Computed values

* amorphous In-Ga-O with In:Ga = 1:5, O atom (of a hydroxyl; neighbours Ga at 1.87 Å (which has 5 O), In at 2.19 Å (5 O); H at 0.978 Å; 0.98 Å from the defect) at interstitial H (charge +1; as a hydroxyl; nearest metals Ga at 2.4 Å, Ga at 2.5 Å, In at 2.7 Å, Ga at 2.8 Å and Ga at 3.0 Å): r2SCAN with a full core hole (remark: such values missed their lab check; a learned potential made the glass) O K-edge XANES onset shift (same atom, with defect minus without) 2.25 eV, ΔE$_{centroid}$ (O K-edge XAS, relative to the same atom without the defect) 0.87 eV
* hydroxylated (0001) surface of α-Al$_{2}$O$_{3}$ with a bridging OH density of 15.3 nm⁻², surface Al atom (bonded to 5 O; 1.4 Å below the adsorbate-free surface's top heavy atom) beside the adsorbed product of the step O-H* + WCl5 → O-WCl4* + HCl, areal coverage of 0.73 per square nanometer: r2SCAN+rVV10 (remark: the product may have lower forms) minimum Al–O bond length 1.78 Å, longest Al-O bond distance 1.91 Å
* beta-Ga2O3 (space group C2/m), Ca on Ga's site, charge +1, spin 1, on the Ga site with 6 O at a mean 2.00 Å, about C1 symmetry, nucleus: Ga with 4 O at 1.81 to 1.88 Å, 4.99 Å from the atom with the most spin: r2SCAN on HSE06 geometries (remark: the isotropic part lacks core polarization; in a test radical the isotropic part was over 25% off the all-electron value) ⁶⁹Ga isotropic hyperfine coupling -29.4 MHz, dipolar hyperfine coupling T(⁶⁹Ga) (A∥ = A$_{iso}$ + 2T) -0.44 MHz
* amorphous In-Zn-O with In:Zn = 1:2, O atom (bonded to 2 In and 1 Zn; 2.59 Å from the defect) at an O vacancy holding one H (charge -1; as H on metal; the missing O was bonded to 3 In and 1 Zn; nearest metals In at 2.2 Å, In at 2.2 Å, Zn at 2.3 Å, In at 2.3 Å and In at 3.1 Å): DFT-r2SCAN (remark: not checked against measurements; a learned potential made the glass; it may ionize in a larger cell; metals trap two of the electrons, and in HSE06 such forms are almost never as stable as charge +1; without the cell's charged background, about 0.2 eV higher per unit of positive charge; with the core hole its sign may differ) O 1s binding energy shift in the initial-state approximation, relative to the O mean in the pristine film -0.30 eV, initial-state O 1s core-level binding energy shift relative to the same atom in the defect-free structure 0.16 eV
* a-In–Ga–Zn–O with cation ratio In:Ga:Zn = 3:1:1, Zn atom (bonded to 4 O; 2.81 Å from the defect) at interstitial H (charge +1; as a hydroxyl; nearest metals Ga at 2.4 Å, In at 2.6 Å, In at 2.7 Å, Zn at 2.8 Å and In at 3.0 Å): HSE06 on r2SCAN geometries (remark: such values missed their lab check; a learned potential made the glass) ⁶⁷Zn NMR quadrupolar coupling parameter C_Q 12.1 MHz
* a 4-atom Nb cluster on bare cubic TaN(100), distorted, unreacted with the surface: DFT-PBEsol (remark: the same calculation in r2SCAN+rVV10 missed its lab check; rests on an intact structure that is metastable against reacting with the surface; a soft, vacancy-free slab, unlike the real crystal) heaped or upright form energy, taken relative to the flat-lying form 3.09 eV
* ZnO:Ti (P63mc, [Ti] = 2.6×10²¹ cm⁻³, 6.25% of Zn sites), periodic array of neutral dopants, undoped r2SCAN lattice, site symmetry m, no SOC: LAK on r2SCAN geometries (remark: not checked against measurements; another form is close in energy, and other methods may prefer it) ε$_{F}$ − ε$_{c}$ for rigid undoped-host bands at matched electron concentration 1.737 eV, N(E$_{F}$) of the undoped host with rigid bands filled to the same electron concentration 3.3e+21 per eV per cm³
* a-In–Ga–Zn–O with cation ratio In:Ga:Zn = 1:3:2, O atom (bonded to 2 Ga and 1 Zn; 3.36 Å from the defect) at interstitial H (charge -1; as a hydroxyl; nearest metals Ga at 2.5 Å, Zn at 2.5 Å, Zn at 2.6 Å, Ga at 2.7 Å and In at 2.9 Å): DFT-r2SCAN (remark: not checked against measurements; a learned potential made the glass; metals trap two of the electrons, and in HSE06 such forms are almost never as stable as charge +1; includes a lasting rearrangement of the glass; without the cell's charged background, about 0.2 eV higher per unit of positive charge; with the core hole its sign may differ) O 1s binding energy shift in the initial-state approximation, relative to the O mean in the pristine film -0.02 eV, initial-state O 1s core-level binding energy shift relative to the same atom in the defect-free structure -0.86 eV
* rocksalt TiC (space group No. 225), Y incorporated on the Ti sublattice: DFT-PBEsol (remark: not checked against measurements) ΔE^f (hydrostatic, ΔV/V$_{0}$ = -1.5%) 260 meV, ΔE^f (hydrostatic, ΔV/V$_{0}$ = +1.5%) -254 meV, formation energy shift under -2% in-plane biaxial strain on (001) 571 meV, formation energy shift under +2% in-plane biaxial strain on (001) -498 meV, strain-induced shift in formation energy, uniaxial stress along [100], ε = -1% 113 meV, strain-induced shift in formation energy, uniaxial stress along [100], ε = +1% -104 meV
* Ag_Si defect 5.0 Å beneath the Si/Ti-terminated (210) surface of TiSi, lattice constants b < c < a: rev-vdW-DF2 (remark: this method missed its lab check on pure metals) Ag_Si defect formation energy with chemical potentials from solid Ag and solid Si 2.44 eV
* 4H-SiC (space group No. 186), pair made of B incorporated on the C sublattice and P incorporated on the C sublattice, 4H polytype, charge +1, spin 1/2, on the quasi-cubic site of C and the quasi-cubic site of C, about C1 symmetry, nucleus: Si with 3 C at 1.88 to 1.89 Å and 1 B at 1.94 Å, 1.94 Å from the atom with the most spin, mean of 2 alike: DFT-HSE06 (remark: the isotropic part lacks core polarization) ²⁹Si principal hyperfine coupling constant (smallest in magnitude) 17.5 MHz, ²⁹Si A-tensor principal component of second-largest magnitude 18.2 MHz, ²⁹Si A-tensor eigenvalue of greatest magnitude 19.2 MHz
* VOCl$_{3}$(g) + (CH$_{3}$)$_{3}$CNH$_{2}$(g) → VO((CH$_{3}$)$_{3}$CNH)Cl$_{2}$(g) + HCl(g): r2SCAN-D4//ωB97X-D3(BJ) (remark: the same calculation in ωB97M-V missed its lab check on transition metals' reaction enthalpies) ΔH$_{rxn}$ at 298 K 0.6 kJ mol⁻¹
* reaction AlI* + H* → Al* + HI* on Al/Cu-terminated θ-CuAl2(101): RPBE//rev-vdW-DF2 (remark: this method puts whole depositions too far uphill) reaction energy at infinite separation of the adsorbed species 1.62 eV
* cubic Mo$_{3}$Al (space group No. 223), vacancy-assisted Cr migration, substitutional on the Mo site, paired with a Mo vacancy, chemical potentials limited by the elemental phases or spontaneous vacancy formation, competing compounds neglected: PBEsol on r2SCAN geometries (remark: the same calculation in r2SCAN missed its lab check; an upper bound; diffusion in real samples may be far faster) E$_{a}$ for diffusion, equilibrium c$_{v}$, Mo-rich 6.46 eV, E$_{a}$ for diffusion, equilibrium c$_{v}$, Al-rich 6.14 eV
* transition state for the gas-phase ligand-exchange reaction SiBr$_{2}$(CH$_{3}$)$_{2}$ + Al(CH$_{3}$)$_{3}$ → SiBr(CH$_{3}$)$_{3}$ + Al(CH$_{3}$)$_{2}$Br, singlet PES: ωB97X-D3(BJ) r(Si–Br) for the bond being broken 2.52 Å, Mayer bond order of the breaking Si–Br bond 0.61, r(Al–C) for the bond being broken 2.15 Å, Mayer bond order of the breaking Al–C bond 0.48, Si-C distance (forming bond) 2.13 Å, Mayer bond order (MBO) of the Si–C bond being formed 0.71
* Ge dangling bond (backed by two Si and one Ge) with added OH near the interface of SiO2 on relaxed Si0.5Ge0.5(001), Si$_{0.5}$Ge$_{0.5}$ side of interface 2, d = 0.5 Å: DFT-HSE06 (remark: one site in one model; the passivant doesn't stay bonded at the defect; the defect moves or rebonds away from this site; its rebonding leaves an atom further out short of a bond; its depth differs with its charge) spin-only total magnetic moment of the supercell, charge state -1 1 Bohr magnetons, highest Hirshfeld atomic spin density, on Ge, q = -1 0.49 Bohr magnetons
* amorphous Ga-Zn-O with Ga:Zn = 2:1, O atom (bonded to 1 Ga and 2 Zn; 2.95 Å from the defect) at an O vacancy (charge +2; the missing O was bonded to 2 Ga and 2 Zn; nearest metals Ga at 2.2 Å, Zn at 2.4 Å, Ga at 2.4 Å, Zn at 2.7 Å and Zn at 2.8 Å): LAK on r2SCAN geometries (remark: such values missed their lab check; a learned potential made the glass) oxygen-17 quadrupolar coupling C_Q 4.07 MHz
* p(2×2)-reconstructed Si(100) (initially bare, buckled dimers) after an uptake of 10.2 Cl atoms nm⁻², one impact of a neutral 35 eV Ar atom, incidence normal to the surface, impact site 0.1 Å from the uppermost Si atom, passing 1.85 Å from Cl sitting 1.0 Å above the top and 0.10 Å from Si sitting at the top, target at 0 K, depths relative to the host's topmost atom, positive down: r2SCAN molecular dynamics (remark: one trajectory, not a mean) depth of the incident particle at 43.4 fs -1.22 Å, depth of the incident particle at 75.1 fs -1.77 Å, depth of the incident particle at 102.1 fs -2.33 Å, depth of the incident particle at 129.1 fs -2.91 Å
* bare Ge(100) in the p(2×2) buckled-dimer reconstruction, surface Ge atom (bonded to 3 Ge, and to N of the adsorbate; 0.6 Å below the adsorbate-free surface's top heavy atom; one of 2 alike) beside intact adsorbed SiH(NMe2)3, areal coverage of 0.78 per square nanometer: HSE06 ΔSCF on r2SCAN+rVV10 geometries (remark: its lab check passed, but had no case like this; a 3p hole stands in for the 3d one) BE(Ge 3d5/2) relative to E$_{vac}$ of the surface prior to adsorption (single-line experimental calibration) 34.37 eV, ΔBE(Ge 3d5/2) vs. the substrate peak 0.55 eV
* gaseous NiI, name: nickel monoiodide: binary-encounter-Bethe (BEB) theory on G0W0 levels//ωB97X-D3(BJ) (remark: not checked against measurements) maximum total electron-impact ionization cross section 8.85 Å², electron ionization (EI) cross-section peak energy 80 eV
* Ti$_{3}$AlC(001)/m-HfO$_{2}$(001)/Ti$_{3}$AlC(001) stack, Al atom (bonded to 8 Ti at 2.63 to 2.84 Å and 1 Nb at 2.65 Å; bonded to the added Nb; 0.3 Å into the electrode from the electrode's outer plane) at Nb on Hf's site (2.2 Å into the monoclinic HfO2(001) from the electrode's outer plane) in a stack: LAK ΔSCF on r2SCAN geometries (remark: atoms' shifts narrowly missed their lab check; one small model of the interface; the stack's own moments are left out) Al 2p CEBE (zero at E$_{F}$, scale calibrated to one measured line) 71.30 eV
* Al(CH$_{3}$)F$_{2}$(ads) → Al(CH$_{3}$)F(ads) + F(ads) on Al-terminated D023-ZrAl$_{3}$(110): RPBE//rev-vdW-DF2 (remark: this method puts whole depositions too far uphill) reaction energy at infinite separation of the adsorbed species 0.21 eV
* 2H-AlN, pair made of C incorporated on the N sublattice and O incorporated on the N sublattice, charge +1, spin 1/2, about C1 symmetry, nucleus: Al with 3 N at 1.88 to 1.90 Å and 1 C at 1.95 Å, 1.95 Å from the atom with the most spin: PBEsol on HSE06 geometries (remark: the isotropic part lacks core polarization) ²⁷Al isotropic hyperfine coupling constant -19.5 MHz, ²⁷Al dipolar hyperfine coupling b (A$_{∥}$ = a$_{iso}$ + 2b) 1.27 MHz
* freestanding Hf$_{0.5}$Zr$_{0.5}$O$_{2}$ membrane with (001) faces and 6 cation layers, derived from the tetragonal P42/nmc polymorph, 1 NH-for-O substitution(s) per 26 Å² surface cell on each side, layer-by-layer Hf/Zr ordering, indices of the 3.6 × 3.6 × 5.2 Å bulk cell: r2SCAN+rVV10 (remark: not checked against measurements; it may have no barrier to the lower form; only metastable) surface energy γ (mean of both faces, relative to the crystal and free NH3 and H2O at 0 K) 2.35 J/m2, relative energy (references: monoclinic P21/c bulk, free NH$_{3}$ and free H$_{2}$O, 0 K) 720.1 meV per cation, energy relative to the most stable structure found for this film 11 meV per cation